initially bare InP(110), after adsorbing 24.5 O per nm², reaction O(g) → O(surface), 1.47 nm² cell by r2SCAN+rVV10 (remark: this method missed its lab check on metals; a rebuilt layer, which a real surface needn't reach) → mean reaction energy (from zero up to this coverage) -5.94 eV
initially bare 4H-SiC(11-20), after adsorbing 29.8 O per nm², reaction 1/2 O2(g) → O(surface), 1.07 nm² cell by HSE06//r2SCAN+rVV10 (remark: r2SCAN+rVV10 missed its lab check on metals; a rebuilt layer, which a real surface needn't reach) → mean reaction energy (from zero up to this coverage) -3.37 eV, mean reaction energy (from 22.4 per nm² up to this coverage) -3.05 eV